Relaxed structures from a DFT study of O on Si's site at the triple Shockley stacking fault (5,3) on (0001) in SiC (P63mc); 4H polytype

They can include metastable forms, forms that only their symmetry keeps from distorting, and reference structures, such as a clean host or a free molecule. Many lattices were held, and may come from another functional. Learned potentials proposed many of the starting structures, and made any amorphous part.

A periodic cell with the fault and a point defect at one site (144 C, 1 O and 143 Si atoms), relaxed in r2SCAN:
288
Lattice="9.2277 -5.3276 0 0 10.6552 0 -1.538 -0.8879 30.1988" pbc="T T T"
Si 4.615 -2.665 0.012
Si 7.691 -2.665 0.012
Si 0.001 -0.001 0.011
Si 3.077 -0.001 0.011
Si 6.153 -0.002 0.012
Si 1.539 2.663 0.011
Si 4.615 2.662 0.012
Si 7.691 2.662 0.011
Si 0.002 5.327 0.012
Si 3.077 5.326 0.012
Si 6.153 5.326 0.012
Si 1.539 7.99 0.011
C 4.615 -2.665 1.904
C 7.691 -2.665 1.904
C 0.002 -0.001 1.904
C 3.077 -0.001 1.903
C 6.153 -0.001 1.904
C 1.54 2.663 1.903
C 4.615 2.663 1.904
C 7.691 2.663 1.904
C 0.002 5.327 1.904
C 3.078 5.327 1.904
C 6.154 5.326 1.904
C 1.54 7.99 1.903
Si 6.154 -3.553 2.528
Si 1.54 -0.889 2.528
Si 4.615 -0.889 2.528
Si 7.692 -0.889 2.528
Si 0.002 1.775 2.528
Si 3.078 1.774 2.528
Si 6.153 1.775 2.528
Si 1.54 4.438 2.528
Si 4.616 4.438 2.528
Si 7.692 4.438 2.528
Si 0.002 7.103 2.528
Si 3.077 7.103 2.528
C 6.154 -3.553 4.414
C 1.54 -0.889 4.414
C 4.616 -0.889 4.414
C 7.692 -0.889 4.414
C 0.002 1.775 4.414
C 3.078 1.774 4.414
C 6.154 1.775 4.414
C 1.54 4.438 4.414
C 4.616 4.438 4.414
C 7.692 4.438 4.414
C 0.002 7.102 4.414
C 3.078 7.102 4.414
Si 7.692 -4.441 5.044
Si 3.078 -1.777 5.045
Si 6.154 -1.777 5.045
Si 1.54 0.886 5.045
Si 4.616 0.887 5.045
Si 7.692 0.887 5.045
Si 0.002 3.551 5.045
Si 3.078 3.55 5.045
Si 6.154 3.55 5.045
Si 1.54 6.214 5.045
Si 4.616 6.214 5.045
Si 0.002 8.878 5.045
C 7.692 -4.441 6.936
C 3.079 -1.778 6.937
C 6.154 -1.777 6.937
C 1.541 0.886 6.938
C 4.616 0.887 6.937
C 7.692 0.888 6.937
C 3.077 3.55 6.937
C 0.002 3.551 6.937
C 6.154 3.551 6.937
C 1.54 6.214 6.938
C 4.616 6.214 6.937
C 0.003 8.878 6.937
Si 6.154 -3.553 7.559
Si 1.541 -0.89 7.562
Si 4.616 -0.889 7.562
Si 7.692 -0.888 7.561
Si 0.002 1.774 7.561
Si 3.078 1.774 7.563
Si 6.154 1.775 7.562
Si 1.54 4.438 7.562
Si 4.615 4.438 7.561
Si 7.692 4.438 7.561
Si 0.002 7.102 7.562
Si 3.078 7.102 7.562
C 6.154 -3.553 9.445
C 1.542 -0.89 9.448
C 4.617 -0.889 9.448
C 7.691 -0.888 9.447
C 0.002 1.775 9.447
C 3.079 1.775 9.45
C 6.154 1.776 9.449
C 1.539 4.438 9.449
C 4.614 4.438 9.447
C 7.692 4.438 9.447
C 0.002 7.102 9.449
C 3.078 7.102 9.449
Si 4.617 -2.666 10.072
Si 7.692 -2.663 10.07
Si 0.003 -0.002 10.072
Si 3.079 -0.001 10.076
Si 6.154 0 10.076
Si 1.54 2.662 10.075
Si 4.616 2.663 10.077
Si 7.692 2.663 10.076
Si 0.002 5.326 10.076
Si 3.077 5.326 10.076
Si 6.152 5.325 10.07
Si 1.54 7.989 10.076
C 4.619 -2.667 11.958
C 7.691 -2.662 11.955
C 0.002 -0.001 11.958
C 3.08 -0.001 11.964
C 6.153 0.001 11.964
C 1.54 2.662 11.963
C 4.616 2.664 11.966
C 7.693 2.663 11.964
C 0.001 5.326 11.965
C 3.076 5.326 11.964
C 6.15 5.326 11.954
C 1.541 7.989 11.964
Si 7.686 -4.438 12.569
Si 3.083 -1.78 12.586
Si 6.154 -1.776 12.587
Si 1.54 0.885 12.588
Si 4.617 0.888 12.594
Si 7.692 0.887 12.592
Si 0.001 3.548 12.587
Si 3.077 3.55 12.592
Si 6.155 3.553 12.587
Si 1.539 6.213 12.594
Si 4.615 6.214 12.587
Si 0.004 8.879 12.588
C 7.677 -4.433 14.446
C 3.088 -1.783 14.467
C 6.154 -1.774 14.474
C 1.537 0.883 14.476
C 4.618 0.892 14.484
C 7.693 0.888 14.481
C -0.002 3.543 14.479
C 3.077 3.549 14.481
C 6.158 3.557 14.48
C 1.537 6.209 14.484
C 4.613 6.212 14.474
C 0.003 8.882 14.476
Si 6.144 -3.547 15.097
Si 1.545 -0.892 15.103
Si 4.617 -0.886 15.107
Si 7.691 -0.89 15.104
Si -0.016 1.756 15.073
Si 3.074 1.772 15.109
Si 6.16 1.784 15.108
Si 1.535 4.428 15.108
Si 4.615 4.44 15.104
Si 7.699 4.462 15.073
Si 0.002 7.106 15.108
Si 3.075 7.1 15.107
C 1.708 -0.986 16.934
C 6.123 -3.536 16.987
C 4.636 -0.874 16.994
C 7.695 -0.892 16.991
C -0.104 1.694 16.961
C 3.075 1.768 16.995
C 6.182 1.822 16.995
C 1.513 4.39 16.995
C 4.619 4.436 16.991
C 7.709 4.57 16.961
C 0.006 7.108 16.995
C 3.075 7.077 16.994
O -0.27 0.155 17.403
Si 4.599 -2.655 17.625
Si 7.648 -2.667 17.633
Si 3.083 0.001 17.635
Si 6.171 0.021 17.627
Si 1.507 2.584 17.636
Si 4.617 2.668 17.628
Si 7.743 2.73 17.636
Si -0.003 5.322 17.627
Si 3.067 5.3 17.627
Si 6.133 5.364 17.633
Si 1.541 7.984 17.634
C 4.613 -2.664 19.519
C 7.683 -2.662 19.52
C 3.088 -0.002 19.521
C 6.158 0.006 19.518
C 1.531 2.652 19.52
C 4.612 2.663 19.519
C 7.696 2.674 19.52
C 0 5.328 19.519
C 3.074 5.318 19.518
C 6.147 5.332 19.52
C 1.545 7.982 19.521
C 0.002 -0.002 19.722
Si 1.549 -0.895 20.125
Si 4.62 -0.888 20.144
Si 7.69 -0.885 20.145
Si 3.075 1.769 20.146
Si 6.155 1.781 20.141
Si 1.535 4.434 20.14
Si 4.611 4.437 20.145
Si 0.005 7.106 20.146
Si 3.078 7.097 20.144
Si 6.149 -3.551 20.15
Si -0.006 1.782 20.152
Si 7.681 4.441 20.152
C 6.152 -3.552 22.035
C 1.546 -0.894 22.036
C 4.618 -0.889 22.031
C 7.69 -0.887 22.032
C -0.004 1.784 22.048
C 3.075 1.774 22.031
C 6.152 1.777 22.029
C 1.537 4.437 22.029
C 4.612 4.438 22.032
C 7.68 4.437 22.048
C 0 7.103 22.031
C 3.079 7.099 22.031
Si 7.689 -4.44 22.664
Si 3.082 -1.78 22.659
Si 6.153 -1.776 22.66
Si 1.537 0.885 22.657
Si 4.614 0.887 22.656
Si 7.69 0.889 22.658
Si 3.074 3.55 22.658
Si 6.146 3.549 22.665
Si -0.001 3.557 22.665
Si 1.539 6.214 22.656
Si 4.614 6.213 22.66
Si 0.001 8.88 22.656
C 7.689 -4.44 24.55
C 3.079 -1.779 24.547
C 6.153 -1.777 24.546
C 1.539 0.886 24.545
C 4.614 0.887 24.544
C 7.69 0.887 24.545
C 6.149 3.549 24.55
C 0 3.553 24.55
C 3.075 3.55 24.545
C 1.539 6.214 24.544
C 4.615 6.214 24.546
C 0.001 8.878 24.545
Si 4.616 -2.666 25.178
Si 7.69 -2.664 25.179
Si 0.001 -0.001 25.176
Si 3.077 -0.002 25.176
Si 6.152 -0.001 25.176
Si 1.538 2.663 25.177
Si 4.612 2.661 25.178
Si 7.69 2.663 25.176
Si 0.001 5.328 25.178
Si 3.076 5.326 25.176
Si 6.152 5.326 25.179
Si 1.539 7.99 25.175
C 4.616 -2.666 27.07
C 7.691 -2.665 27.071
C 0.001 -0.001 27.069
C 3.077 -0.002 27.069
C 6.153 -0.001 27.069
C 1.539 2.663 27.069
C 4.614 2.662 27.07
C 7.691 2.663 27.069
C 0.001 5.327 27.07
C 3.077 5.326 27.069
C 6.153 5.326 27.07
C 1.539 7.99 27.068
Si 7.691 -4.441 27.693
Si 3.077 -1.778 27.693
Si 6.153 -1.777 27.694
Si 1.539 0.887 27.693
Si 4.615 0.886 27.693
Si 7.691 0.887 27.693
Si 3.077 3.55 27.694
Si 0.001 3.551 27.693
Si 6.153 3.55 27.693
Si 1.539 6.214 27.693
Si 4.615 6.214 27.694
Si 0.001 8.878 27.692
C 7.691 -4.441 29.579
C 3.077 -1.777 29.579
C 6.153 -1.777 29.58
C 1.539 0.887 29.579
C 4.615 0.886 29.579
C 7.691 0.887 29.579
C 0.002 3.551 29.579
C 3.077 3.55 29.579
C 6.153 3.55 29.579
C 1.54 6.214 29.579
C 4.615 6.214 29.58
C 0.001 8.878 29.578

A periodic cell with the fault and a point defect at one site (144 C, 1 O and 143 Si atoms), relaxed in r2SCAN:
288
Lattice="9.2277 -5.3276 0 0 10.6552 0 -1.538 -0.8879 30.1988" pbc="T T T"
Si 4.613 -2.664 0.007
Si 7.689 -2.665 0.007
Si -0.001 -0.001 0.007
Si 3.075 -0.001 0.007
Si 6.151 -0.001 0.007
Si 1.537 2.663 0.008
Si 4.613 2.663 0.007
Si 7.689 2.663 0.007
Si -0.001 5.327 0.008
Si 3.075 5.327 0.007
Si 6.151 5.327 0.008
Si 1.537 7.991 0.007
C 4.612 -2.666 1.9
C 7.688 -2.666 1.899
C -0.001 -0.002 1.9
C 3.074 -0.002 1.9
C 6.15 -0.002 1.899
C 1.537 2.662 1.9
C 4.612 2.662 1.9
C 7.688 2.662 1.9
C -0.001 5.326 1.9
C 3.074 5.326 1.9
C 6.15 5.326 1.9
C 1.537 7.99 1.9
Si 6.15 -3.554 2.524
Si 1.537 -0.89 2.525
Si 4.612 -0.89 2.524
Si 7.688 -0.89 2.524
Si -0.001 1.774 2.524
Si 3.075 1.774 2.525
Si 6.15 1.774 2.524
Si 1.537 4.438 2.524
Si 4.612 4.438 2.524
Si 7.688 4.438 2.525
Si -0.001 7.102 2.524
Si 3.074 7.101 2.524
C 6.15 -3.554 4.41
C 1.537 -0.891 4.411
C 4.612 -0.891 4.41
C 7.688 -0.891 4.411
C -0.001 1.773 4.41
C 3.075 1.773 4.411
C 6.151 1.773 4.41
C 1.537 4.437 4.411
C 4.613 4.437 4.411
C 7.688 4.437 4.411
C -0.001 7.101 4.411
C 3.074 7.101 4.411
Si 7.688 -4.443 5.042
Si 3.075 -1.779 5.042
Si 6.15 -1.779 5.042
Si 1.537 0.885 5.042
Si 4.613 0.885 5.042
Si 7.688 0.885 5.042
Si -0.001 3.549 5.042
Si 3.075 3.549 5.042
Si 6.15 3.548 5.042
Si 1.537 6.212 5.042
Si 4.613 6.212 5.042
Si -0.001 8.876 5.042
C 7.688 -4.444 6.934
C 3.074 -1.78 6.935
C 6.15 -1.78 6.935
C 1.536 0.883 6.934
C 4.612 0.883 6.934
C 7.688 0.883 6.934
C -0.002 3.547 6.934
C 3.074 3.547 6.935
C 6.15 3.547 6.935
C 1.536 6.211 6.935
C 4.612 6.211 6.934
C -0.002 8.874 6.935
Si 6.151 -3.557 7.559
Si 1.536 -0.893 7.559
Si 4.612 -0.893 7.56
Si 7.688 -0.893 7.56
Si -0.002 1.771 7.559
Si 3.074 1.771 7.559
Si 6.15 1.771 7.559
Si 1.536 4.435 7.56
Si 4.612 4.435 7.559
Si 7.688 4.435 7.559
Si -0.002 7.098 7.56
Si 3.075 7.099 7.559
C 6.151 -3.558 9.445
C 1.536 -0.894 9.446
C 4.613 -0.894 9.447
C 7.689 -0.894 9.447
C -0.001 1.77 9.446
C 3.074 1.77 9.446
C 6.15 1.77 9.446
C 1.537 4.434 9.447
C 4.612 4.434 9.446
C 7.688 4.433 9.446
C -0.002 7.096 9.447
C 3.075 7.097 9.446
Si 4.613 -2.67 10.072
Si 7.689 -2.67 10.073
Si -0.002 -0.006 10.072
Si 3.074 -0.006 10.073
Si 6.15 -0.006 10.074
Si 1.536 2.658 10.073
Si 4.611 2.657 10.072
Si 7.688 2.657 10.073
Si -0.002 5.32 10.076
Si 3.075 5.322 10.074
Si 6.15 5.322 10.072
Si 1.537 7.984 10.073
C 4.615 -2.672 11.959
C 7.689 -2.671 11.961
C -0.001 -0.008 11.959
C 3.075 -0.007 11.96
C 6.15 -0.007 11.962
C 1.537 2.656 11.961
C 4.611 2.656 11.959
C 7.689 2.655 11.96
C -0.001 5.318 11.965
C 3.075 5.32 11.962
C 6.15 5.32 11.96
C 1.537 7.983 11.96
Si 7.688 -4.447 12.584
Si 3.076 -1.785 12.583
Si 6.151 -1.783 12.588
Si 1.536 0.881 12.585
Si 4.612 0.881 12.589
Si 7.688 0.88 12.59
Si -0.001 3.541 12.591
Si 3.075 3.545 12.588
Si 6.149 3.543 12.583
Si 1.537 6.207 12.59
Si 4.613 6.208 12.588
Si -0.001 8.871 12.585
C 7.687 -4.447 14.472
C 3.078 -1.786 14.467
C 6.151 -1.783 14.476
C 1.537 0.88 14.473
C 4.612 0.881 14.477
C 7.689 0.879 14.478
C -0.002 3.536 14.487
C 3.073 3.544 14.476
C 6.146 3.541 14.468
C 1.535 6.206 14.478
C 4.612 6.208 14.477
C -0.001 8.872 14.471
Si 6.149 -3.558 15.104
Si 1.533 -0.893 15.091
Si 4.612 -0.895 15.103
Si 7.688 -0.898 15.106
Si -0.002 1.751 15.096
Si 3.075 1.77 15.104
Si 6.152 1.77 15.104
Si 1.536 4.429 15.105
Si 4.613 4.433 15.103
Si 7.693 4.436 15.09
Si -0.001 7.097 15.104
Si 3.073 7.097 15.104
C 1.662 -0.944 16.935
C 7.569 4.391 16.937
C 6.143 -3.552 16.991
C 4.623 -0.89 16.99
C 7.697 -0.905 16.992
C -0.005 1.725 17.008
C 3.08 1.774 16.991
C 6.158 1.772 16.991
C 1.527 4.421 16.992
C 4.603 4.436 16.99
C -0.002 7.095 16.991
C 3.068 7.098 16.991
O -0.01 0.302 17.51
Si 4.605 -2.664 17.622
Si 7.674 -2.679 17.637
Si 3.083 0.009 17.628
Si 6.159 -0.006 17.624
Si 1.547 2.646 17.637
Si 4.618 2.663 17.622
Si 7.709 2.671 17.63
Si -0.001 5.32 17.625
Si 3.067 5.32 17.623
Si 6.14 5.338 17.628
Si 1.517 7.996 17.63
C 4.611 -2.663 19.515
C 7.684 -2.661 19.52
C 3.084 0.003 19.514
C 6.153 0.001 19.515
C 1.54 2.666 19.52
C 4.613 2.664 19.515
C 7.689 2.664 19.515
C -0.001 5.329 19.517
C 3.072 5.328 19.515
C 6.141 5.331 19.514
C 1.536 7.991 19.515
C -0.001 0.021 19.655
Si 6.147 -3.552 20.144
Si 1.547 -0.886 20.116
Si 4.616 -0.887 20.14
Si 7.688 -0.884 20.143
Si -0.002 1.797 20.149
Si 3.077 1.775 20.144
Si 6.151 1.777 20.139
Si 1.537 4.444 20.142
Si 4.609 4.44 20.14
Si 7.679 4.442 20.116
Si -0.001 7.107 20.143
Si 3.074 7.104 20.139
C 6.149 -3.55 22.028
C 1.539 -0.885 22.022
C 4.614 -0.886 22.027
C 7.688 -0.884 22.029
C -0.002 1.788 22.039
C 3.076 1.778 22.029
C 6.151 1.778 22.026
C 1.537 4.443 22.029
C 4.611 4.441 22.027
C 7.686 4.443 22.022
C -0.001 7.106 22.027
C 3.075 7.105 22.026
Si -0.001 8.884 22.647
Si 7.688 -4.438 22.652
Si 3.076 -1.774 22.652
Si 6.151 -1.774 22.655
Si 1.536 0.89 22.652
Si 4.613 0.89 22.654
Si 7.688 0.891 22.654
Si -0.001 3.56 22.661
Si 3.074 3.554 22.655
Si 6.149 3.553 22.652
Si 1.537 6.219 22.654
Si 4.612 6.217 22.654
C 7.688 -4.438 24.54
C 3.075 -1.774 24.54
C 6.151 -1.774 24.541
C 1.537 0.89 24.54
C 4.613 0.889 24.54
C 7.689 0.89 24.541
C -0.001 3.556 24.545
C 3.074 3.553 24.541
C 6.151 3.554 24.539
C 1.536 6.218 24.541
C 4.612 6.217 24.54
C -0.001 8.882 24.537
Si 4.613 -2.663 25.171
Si 7.688 -2.662 25.172
Si -0.002 0.002 25.17
Si 3.075 0.002 25.171
Si 6.151 0.002 25.172
Si 1.537 2.665 25.173
Si 4.613 2.665 25.171
Si 7.689 2.666 25.171
Si -0.001 5.331 25.174
Si 3.074 5.329 25.172
Si 6.15 5.329 25.171
Si 1.536 7.994 25.17
C 4.613 -2.663 27.064
C 7.689 -2.663 27.065
C -0.001 0.001 27.063
C 3.075 0.001 27.064
C 6.151 0.001 27.064
C 1.537 2.664 27.065
C 4.613 2.664 27.064
C 7.689 2.665 27.064
C -0.001 5.329 27.066
C 3.075 5.328 27.064
C 6.151 5.328 27.064
C 1.537 7.992 27.063
Si 7.689 -4.439 27.688
Si 3.075 -1.775 27.688
Si 6.151 -1.775 27.689
Si 1.537 0.888 27.688
Si 4.613 0.889 27.689
Si 7.689 0.889 27.689
Si -0.001 3.552 27.689
Si 3.075 3.552 27.689
Si 6.151 3.552 27.688
Si 1.537 6.216 27.689
Si 4.613 6.216 27.688
Si -0.001 8.88 27.688
C 7.689 -4.44 29.574
C 3.075 -1.776 29.574
C 6.151 -1.776 29.575
C 1.537 0.887 29.574
C 4.613 0.887 29.575
C 7.689 0.888 29.575
C -0.001 3.551 29.575
C 3.075 3.551 29.575
C 6.151 3.551 29.574
C 1.537 6.215 29.575
C 4.613 6.215 29.575
C -0.001 8.879 29.574

A periodic cell with the fault and a point defect at one site (144 C, 1 O and 143 Si atoms), relaxed in r2SCAN:
288
Lattice="9.2277 -5.3276 0 0 10.6552 0 -1.538 -0.8879 30.1988" pbc="T T T"
Si 4.621 -2.668 0.006
Si 7.697 -2.668 0.007
Si 0.007 -0.004 0.007
Si 3.083 -0.004 0.007
Si 6.159 -0.004 0.006
Si 1.545 2.66 0.007
Si 4.621 2.66 0.007
Si 7.697 2.66 0.006
Si 0.008 5.323 0.007
Si 3.083 5.323 0.006
Si 6.159 5.323 0.007
Si 1.545 7.987 0.006
C 4.617 -2.666 1.899
C 7.693 -2.666 1.9
C 0.003 -0.002 1.9
C 3.079 -0.002 1.899
C 6.155 -0.002 1.899
C 1.541 2.662 1.9
C 4.617 2.662 1.9
C 7.693 2.662 1.899
C 0.003 5.326 1.9
C 3.079 5.326 1.899
C 6.155 5.326 1.9
C 1.541 7.99 1.899
Si 6.154 -3.553 2.525
Si 1.54 -0.889 2.525
Si 4.616 -0.889 2.525
Si 7.692 -0.889 2.525
Si 0.002 1.775 2.526
Si 3.078 1.774 2.526
Si 6.154 1.775 2.525
Si 1.54 4.438 2.525
Si 4.616 4.438 2.525
Si 7.692 4.438 2.526
Si 0.002 7.102 2.525
Si 3.078 7.102 2.525
C 6.149 -3.551 4.412
C 1.536 -0.887 4.412
C 4.611 -0.887 4.412
C 7.687 -0.887 4.412
C -0.002 1.777 4.413
C 3.074 1.777 4.412
C 6.15 1.777 4.412
C 1.536 4.441 4.412
C 4.611 4.441 4.412
C 7.687 4.441 4.412
C -0.002 7.105 4.412
C 3.074 7.105 4.412
Si 7.686 -4.438 5.045
Si 3.073 -1.774 5.045
Si 6.148 -1.774 5.045
Si 1.535 0.889 5.045
Si 4.611 0.889 5.045
Si 7.687 0.89 5.045
Si -0.003 3.553 5.045
Si 3.073 3.553 5.045
Si 6.149 3.553 5.045
Si 1.535 6.217 5.045
Si 4.61 6.217 5.045
Si -0.003 8.881 5.045
C 7.68 -4.435 6.939
C 3.068 -1.772 6.939
C 6.143 -1.771 6.938
C 1.529 0.891 6.938
C 4.606 0.891 6.938
C 7.682 0.892 6.937
C -0.008 3.555 6.937
C 3.068 3.555 6.937
C 6.144 3.556 6.938
C 1.53 6.219 6.938
C 4.605 6.22 6.938
C -0.008 8.884 6.938
Si 6.141 -3.546 7.565
Si 1.529 -0.884 7.565
Si 4.605 -0.884 7.566
Si 7.681 -0.883 7.563
Si -0.009 1.78 7.564
Si 3.067 1.779 7.564
Si 6.144 1.78 7.564
Si 1.529 4.443 7.564
Si 4.605 4.444 7.563
Si 7.681 4.444 7.564
Si -0.008 7.109 7.564
Si 3.067 7.108 7.566
C 7.677 -0.88 9.45
C 4.6 4.446 9.449
C 6.135 -3.543 9.454
C 1.525 -0.881 9.452
C 4.6 -0.881 9.454
C -0.014 1.782 9.451
C 3.062 1.78 9.451
C 6.14 1.783 9.451
C 1.525 4.445 9.451
C 7.676 4.447 9.451
C -0.012 7.112 9.45
C 3.062 7.11 9.454
Si 4.596 -2.654 10.087
Si 7.674 -2.656 10.078
Si -0.014 0.007 10.08
Si 3.061 0.006 10.083
Si 6.139 0.008 10.079
Si 1.524 2.669 10.079
Si 4.599 2.669 10.076
Si 7.677 2.672 10.079
Si -0.013 5.336 10.076
Si 3.062 5.334 10.079
Si 6.136 5.335 10.078
Si 1.524 8 10.083
C 7.669 -2.653 11.963
C 4.587 -2.649 11.981
C -0.018 0.009 11.968
C 3.056 0.009 11.973
C 6.136 0.01 11.967
C 1.52 2.67 11.967
C 4.594 2.67 11.961
C 7.674 2.675 11.967
C -0.016 5.34 11.961
C 3.058 5.335 11.967
C 6.131 5.338 11.963
C 1.519 8.003 11.973
Si 7.669 -4.429 12.589
Si 3.045 -1.759 12.617
Si 6.132 -1.765 12.596
Si 1.518 0.894 12.601
Si 4.596 0.896 12.594
Si 7.674 0.899 12.593
Si -0.019 3.564 12.584
Si 3.058 3.558 12.593
Si 6.13 3.56 12.584
Si 1.521 6.225 12.594
Si 4.593 6.226 12.596
Si -0.017 8.892 12.601
C 7.667 -4.428 14.471
C 6.127 -1.764 14.483
C 3.028 -1.75 14.529
C 1.514 0.9 14.493
C 4.595 0.895 14.48
C 7.673 0.901 14.48
C -0.022 3.573 14.464
C 3.056 3.558 14.48
C 6.122 3.558 14.464
C 1.521 6.227 14.48
C 4.59 6.229 14.483
C -0.024 8.893 14.493
Si 6.132 -3.541 15.105
Si 4.59 -0.876 15.117
Si 7.671 -0.877 15.104
Si -0.026 1.787 15.098
Si 3.06 1.783 15.111
Si 6.134 1.786 15.104
Si 1.519 4.449 15.104
Si 4.594 4.449 15.105
Si 7.666 4.455 15.098
Si -0.015 7.113 15.111
Si 3.052 7.117 15.117
Si 1.47 -0.85 15.17
C -0.007 1.979 16.922
C 7.509 4.343 16.921
C 6.134 -3.542 16.989
C 4.596 -0.885 17.001
C 7.671 -0.874 16.99
C 3.074 1.779 16.997
C 6.134 1.766 16.99
C 4.592 4.448 16.99
C 1.537 4.459 16.989
C -0.005 7.102 16.997
C 3.063 7.117 17.001
C 1.508 -0.872 17.131
Si 4.605 -2.659 17.628
Si 7.673 -2.667 17.618
Si 6.14 0 17.625
Si 1.545 2.673 17.617
Si 4.613 2.671 17.621
Si 7.685 2.652 17.617
Si -0.007 5.323 17.621
Si 3.069 5.337 17.625
Si 6.145 5.343 17.618
Si 3.085 0.021 17.662
Si 1.524 7.972 17.662
O 0.273 -0.158 17.838
C 0.109 -0.064 19.445
C 4.629 -2.673 19.521
C 7.707 -2.682 19.505
C 3.115 -0.004 19.54
C 6.171 -0.013 19.517
C 7.705 2.638 19.504
C 1.567 2.662 19.504
C 4.633 2.656 19.514
C 0.016 5.313 19.514
C 3.097 5.317 19.517
C 6.176 5.321 19.506
C 1.56 7.959 19.54
Si 6.172 -3.564 20.137
Si 4.644 -0.899 20.15
Si 7.71 -0.905 20.135
Si 0.038 1.757 20.073
Si 3.099 1.774 20.146
Si 6.168 1.763 20.136
Si 1.557 4.431 20.136
Si 4.638 4.43 20.135
Si 7.725 4.416 20.073
Si 0.013 7.084 20.146
Si 1.605 -0.927 20.157
Si 3.101 7.082 20.15
C 6.172 -3.564 22.023
C 1.566 -0.904 22.032
C 4.638 -0.9 22.033
C 7.71 -0.904 22.022
C 0.025 1.745 21.984
C 3.098 1.769 22.029
C 6.173 1.763 22.022
C 1.559 4.427 22.022
C 4.638 4.43 22.022
C 7.729 4.433 21.984
C 0.017 7.088 22.029
C 3.098 7.089 22.034
Si 7.715 -4.454 22.631
Si 1.56 0.875 22.644
Si 0.022 3.53 22.634
Si 6.181 3.543 22.633
Si 0.022 8.866 22.644
Si 3.103 -1.792 22.661
Si 6.174 -1.79 22.654
Si 4.635 0.878 22.654
Si 7.708 0.872 22.652
Si 3.099 3.543 22.652
Si 1.557 6.201 22.654
Si 4.637 6.203 22.654
C 7.71 -4.451 24.524
C 3.094 -1.786 24.543
C 6.17 -1.787 24.539
C 1.555 0.878 24.532
C 4.632 0.879 24.539
C 7.706 0.875 24.537
C 0.018 3.535 24.526
C 3.095 3.544 24.537
C 6.176 3.545 24.526
C 1.555 6.204 24.539
C 4.633 6.205 24.539
C 0.017 8.87 24.532
Si 4.632 -2.674 25.172
Si 7.708 -2.677 25.164
Si 0.017 -0.01 25.164
Si 3.092 -0.008 25.169
Si 6.168 -0.011 25.17
Si 1.556 2.653 25.166
Si 4.634 2.657 25.164
Si 7.708 2.654 25.166
Si 0.016 5.313 25.164
Si 3.093 5.319 25.17
Si 6.172 5.318 25.164
Si 1.553 7.981 25.169
C 4.627 -2.671 27.063
C 7.703 -2.673 27.058
C 0.013 -0.007 27.058
C 3.088 -0.006 27.061
C 6.164 -0.008 27.062
C 1.551 2.656 27.059
C 4.629 2.658 27.058
C 7.703 2.656 27.059
C 0.013 5.318 27.058
C 3.089 5.321 27.062
C 6.166 5.32 27.058
C 1.55 7.984 27.061
Si 7.703 -4.447 27.685
Si 3.088 -1.782 27.686
Si 6.165 -1.783 27.686
Si 1.55 0.881 27.686
Si 4.626 0.882 27.686
Si 7.702 0.88 27.685
Si 0.012 3.544 27.685
Si 3.089 3.545 27.685
Si 6.165 3.545 27.685
Si 1.549 6.208 27.686
Si 4.627 6.208 27.686
Si 0.012 8.873 27.686
C 7.698 -4.444 29.572
C 3.084 -1.78 29.573
C 6.161 -1.781 29.573
C 1.546 0.884 29.573
C 4.622 0.884 29.572
C 7.698 0.883 29.572
C 0.008 3.547 29.572
C 3.084 3.547 29.572
C 6.16 3.547 29.572
C 1.546 6.211 29.572
C 4.623 6.21 29.573
C 0.008 8.875 29.572
